DFT results

amorphous Al2O3 sandwiched between W(110) electrodes with 6.2 additional O atoms/nm², interstitial O (1.3 Å outside the electrode's outer plane; nearest its centre are O at 0.0 Å, Al at 1.8 Å and W at 2.0 Å) in a stack by PBEsol on r²SCAN geometries (remark: atoms' shifts narrowly missed their lab check; one small model of the interface; the stack has a lower, rebuilt form) -> O 1s ΔBE due to the defect (initial state, single atom, r = 3.5 Å from the defect centre) 0.16 eV, W 4f ΔBE due to the defect (initial state, single atom, r = 3.5 Å from the defect centre) -0.03 eV, W 4f ΔBE due to the defect (initial state, single atom, r = 3.6 Å from the defect centre) 0.06 eV, Al 2p ΔBE due to the defect (initial state, single atom, r = 3.8 Å from the defect centre) -0.02 eV
amorphous SiO2 sandwiched between Mo(110) electrodes with 1.8 additional O atoms/nm², interstitial B (1.7 Å into the amorphous SiO2 from the electrode's outer plane; nearest its centre are B at 0.0 Å, O at 1.4 Å and O at 1.4 Å) in a stack by PBEsol on r²SCAN geometries (remark: atoms' shifts narrowly missed their lab check; one small model of the interface; the stack has a lower, rebuilt form; includes a wider rearrangement of the stack) -> defect-induced O 1s core-level binding energy shift (initial-state approximation, single atom at 1.4 Å from the defect centre, lower-valued of 2 groups there) 0.50 eV, defect-induced O 1s XPS binding energy shift in the initial-state approximation for the one atom of the higher-valued of 2 types located 1.4 Å from the center of the defect 1.27 eV, Mo 3d ΔBE due to the defect (initial state, single atom, r = 2.3 Å from the defect centre) -0.10 eV, Mo 3d ΔBE due to the defect (initial state, single atom, r = 2.4 Å from the defect centre) -0.25 eV, Mo 3d ΔBE due to the defect (initial state, single atom, r = 2.7 Å from the defect centre) -0.04 eV, Si 2p ΔBE due to the defect (initial state, single atom, r = 2.8 Å from the defect centre) 0.28 eV
amorphous HfO2 film on amorphous InGaZn4O7, O vacancy with added H (charge +3; 5.1 Å into the amorphous HfO2 from the interface; nearest its centre are H at 0.0 Å, O at 1.0 Å and O at 2.3 Å) in a stack by PBEsol on HSE06 geometries (remark: atoms' shifts narrowly missed their lab check; one small model of the interface; includes a wider rearrangement of the stack; atoms move off their sites; the passivant doesn't stay bonded at the defect; the defect has rebonded away from its first site) -> O 1s ΔBE due to the defect (initial state, single atom, r = 3.6 Å from the defect centre) 0.51 eV, Hf 4f ΔBE due to the defect (initial state, single atom, r = 3.7 Å from the defect centre) 0.41 eV, O 1s ΔBE due to the defect (initial state, single atom, r = 3.8 Å from the defect centre) 0.30 eV
SiO2 on (1-100) GaN, N vacancy (charge -1; 0.6 Å into the GaN from the interface; nearest its centre are Ga at 1.8 Å, Ga at 1.8 Å and Ga at 1.9 Å) in a stack by PBEsol on HSE06 geometries (remark: atoms' shifts narrowly missed their lab check; one small model of the interface) -> O 1s ΔBE due to the defect (initial state, single atom, r = 3.0 Å from the defect centre) -0.51 eV, N 1s ΔBE due to the defect (initial state, single atom, r = 3.0 Å from the defect centre) -0.35 eV, defect-induced N 1s XPS binding energy shift in the initial-state approximation, averaged over 2 atoms located 3.1 Å from the center of the defect -0.45 eV, Ga 2p ΔBE due to the defect (initial state, single atom, r = 3.1 Å from the defect centre) -0.55 eV, N 1s ΔBE due to the defect (initial state, single atom, r = 3.2 Å from the defect centre) -0.70 eV, defect-induced N 1s core-level binding energy shift (initial-state approximation, single atom at 3.3 Å from the defect centre, lower-valued of 2 groups there) -0.71 eV
amorphous Al2O3 on bixbyite In2O3(001), O vacancy (charge +2; 0.1 Å into the amorphous Al2O3 from the interface; nearest its centre are O at 1.9 Å, Al at 1.9 Å and O at 2.1 Å) in a stack by PBEsol on HSE06 geometries (remark: atoms' shifts narrowly missed their lab check; one small model of the interface; includes a wider rearrangement of the stack) -> O 1s ΔBE due to the defect (initial state, single atom, r = 1.9 Å from the defect centre) 1.90 eV, Al 2p ΔBE due to the defect (initial state, single atom, r = 1.9 Å from the defect centre) 0.79 eV, O 1s ΔBE due to the defect (initial state, single atom, r = 2.1 Å from the defect centre) 1.36 eV, In 3d ΔBE due to the defect (initial state, single atom, r = 2.2 Å from the defect centre) 1.24 eV, O 1s ΔBE due to the defect (initial state, single atom, r = 2.4 Å from the defect centre) 1.15 eV, In 3d ΔBE due to the defect (initial state, single atom, r = 2.5 Å from the defect centre) 1.28 eV
amorphous HfO2 film on amorphous In2O3, O vacancy with 2 La in place of 2 Hf beside it (charge 0; 1.6 Å into the amorphous HfO2 from the interface; nearest its centre are La at 1.7 Å, La at 1.7 Å and O at 2.0 Å) in a stack by PBEsol on HSE06 geometries (remark: atoms' shifts narrowly missed their lab check; one small model of the interface; includes a wider rearrangement of the stack) -> defect-induced O 1s XPS binding energy shift in the initial-state approximation for the one atom of the higher-valued of 2 types located 3.8 Å from the center of the defect -0.13 eV, O 1s ΔBE due to the defect (initial state, single atom, r = 3.9 Å from the defect centre) -0.14 eV, In 3d ΔBE due to the defect (initial state, single atom, r = 3.9 Å from the defect centre) 0.38 eV, Hf 4f ΔBE due to the defect (initial state, single atom, r = 3.9 Å from the defect centre) 0.21 eV, O 1s ΔBE due to the defect (initial state, single atom, r = 4.1 Å from the defect centre) 0.08 eV, Hf 4f ΔBE due to the defect (initial state, single atom, r = 4.7 Å from the defect centre) -0.05 eV
SiO2/Si(110), interstitial H (charge -1; 1.3 Å into the amorphous SiO2 from the interface; nearest its centre are H at 0.0 Å, Si at 1.5 Å and H at 2.3 Å) in a stack by PBEsol on HSE06 geometries (remark: atoms' shifts narrowly missed their lab check; one small model of the interface) -> O 1s ΔBE due to the defect (initial state, single atom, r = 3.0 Å from the defect centre) -0.12 eV, Si 2p ΔBE due to the defect (initial state, single atom, r = 3.2 Å from the defect centre) -0.11 eV, Si 2p ΔBE due to the defect (initial state, single atom, r = 3.5 Å from the defect centre) -0.12 eV, defect-induced O 1s XPS binding energy shift in the initial-state approximation, averaged over 2 atoms located 3.7 Å from the center of the defect -0.12 eV, Si 2p ΔBE due to the defect (initial state, single atom, r = 3.7 Å from the defect centre) -0.28 eV, O 1s ΔBE due to the defect (initial state, single atom, r = 3.8 Å from the defect centre) -0.17 eV
monoclinic HfO2(001) film on an amorphous SiO2 substrate, interstitial H (charge -1; 1.5 Å into the amorphous SiO2 from the interface; nearest its centre are H at 0.0 Å, Si at 1.5 Å and O at 2.3 Å) in a stack by PBEsol on HSE06 geometries (remark: atoms' shifts narrowly missed their lab check; one small model of the interface; atoms move off their sites) -> defect-induced O 1s XPS binding energy shift in the initial-state approximation for the one atom of the higher-valued of 2 types located 3.7 Å from the center of the defect -0.79 eV, defect-induced Si 2p core-level binding energy shift (initial-state approximation, single atom at 3.9 Å from the defect centre, lower-valued of 2 groups there) -0.38 eV, defect-induced Si 2p XPS binding energy shift in the initial-state approximation for the one atom of the higher-valued of 2 types located 3.9 Å from the center of the defect -0.21 eV, Hf 4f ΔBE due to the defect (initial state, single atom, r = 3.9 Å from the defect centre) -0.25 eV
monolayer WSe2 capped with amorphous HfO2, O vacancy (charge 0; 4.2 Å into the amorphous HfO2 from the interface; nearest its centre are Hf at 1.9 Å, Hf at 1.9 Å and Hf at 2.0 Å) in a stack by PBEsol on HSE06+D3(BJ) geometries (remark: atoms' shifts narrowly missed their lab check; one small model of the interface) -> defect-induced O 1s core-level binding energy shift (initial-state approximation, single atom at 2.9 Å from the defect centre, lower-valued of 2 groups there) -0.06 eV, defect-induced O 1s XPS binding energy shift in the initial-state approximation for the one atom of the higher-valued of 2 types located 2.9 Å from the center of the defect 0.02 eV, O 1s ΔBE due to the defect (initial state, single atom, r = 3.0 Å from the defect centre) 0.08 eV, O 1s ΔBE due to the defect (initial state, single atom, r = 3.1 Å from the defect centre) -0.03 eV, O 1s ΔBE due to the defect (initial state, single atom, r = 3.3 Å from the defect centre) -0.07 eV, O 1s ΔBE due to the defect (initial state, single atom, r = 3.5 Å from the defect centre) -0.03 eV
nitrided SiO2 layer on the basal faces of 4H-SiC, O vacancy with added 2 H (charge +2; 1.3 Å into the amorphous SiO2 from the interface at the Si face (0001) of 4H-SiC; nearest its centre are Si at 1.4 Å, H at 1.6 Å and O at 1.7 Å) in a stack by PBEsol on HSE06 geometries (remark: atoms' shifts narrowly missed their lab check; one small model of the interface) -> O 1s ΔBE due to the defect (initial state, single atom, r = 4.2 Å from the defect centre) 0.43 eV, C 1s ΔBE due to the defect (initial state, single atom, r = 4.2 Å from the defect centre) 0.66 eV, O 1s ΔBE due to the defect (initial state, single atom, r = 4.5 Å from the defect centre) 0.68 eV, Si 2p ΔBE due to the defect (initial state, single atom, r = 5.4 Å from the defect centre) 0.43 eV, O 1s ΔBE due to the defect (initial state, single atom, r = 5.4 Å from the defect centre) 0.43 eV, O 1s ΔBE due to the defect (initial state, single atom, r = 5.6 Å from the defect centre) 0.49 eV
Al2O3 on (0001) Al0.25Ga0.75N, O vacancy (charge 0; 3.6 Å into the amorphous Al2O3 from the interface at the Ga face (0001) of Al0.25Ga0.75N; nearest its centre are Al at 1.6 Å, Al at 1.7 Å and Al at 2.1 Å) in a stack by PBEsol on HSE06 geometries (remark: atoms' shifts narrowly missed their lab check; one small model of the interface; the glass has partly ordered) -> O 1s ΔBE due to the defect (initial state, single atom, r = 3.1 Å from the defect centre) 0.02 eV, O 1s ΔBE due to the defect (initial state, single atom, r = 3.3 Å from the defect centre) 0.01 eV, Al 2p ΔBE due to the defect (initial state, single atom, r = 3.4 Å from the defect centre) 0.04 eV
metal-insulator-metal stack (amorphous HfO2, TiN(001) electrodes), O vacancy (2.2 Å into the amorphous HfO2 from the electrode's outer plane; nearest its centre are N at 0.1 Å, Hf at 1.9 Å and Hf at 2.1 Å) in a stack by PBEsol on r²SCAN geometries (remark: atoms' shifts narrowly missed their lab check; one small model of the interface; the stack has a lower, rebuilt form; includes a wider rearrangement of the stack; atoms move off their sites) -> O 1s ΔBE due to the defect (initial state, single atom, r = 3.1 Å from the defect centre) -0.07 eV, defect-induced O 1s XPS binding energy shift in the initial-state approximation, averaged over 2 atoms located 3.2 Å from the center of the defect -0.06 eV, O 1s ΔBE due to the defect (initial state, single atom, r = 3.7 Å from the defect centre) 0.00 eV, Ti 2p ΔBE due to the defect (initial state, single atom, r = 3.7 Å from the defect centre) -0.02 eV